DFT results

A Ga atom (bonded to 4 O; 3.13 Å from the defect) at an O vacancy holding one H (charge -1; as H on metal; the missing O was bonded to 2 In, 1 Ga and 1 Zn; nearest metals Zn at 1.6 Å, Ga at 2.2 Å, In at 2.4 Å, Ga at 3.1 Å and In at 3.3 Å) in glassy InGaZnO4 was studied in r2SCAN (remark: not checked against measurements; a learned potential made the glass; metals trap two of the electrons, and in HSE06 such forms are almost never as stable as charge +1; without the cell's charged background, about 0.2 eV higher per unit of positive charge; with the core hole its sign may differ), where its Ga 1s BE shift (initial state only) vs. mean Ga BE of the defect-free film equals 0.12 eV and its Ga 1s binding energy shift without final-state effects, relative to the same atom in the absence of the defect equals 0.19 eV.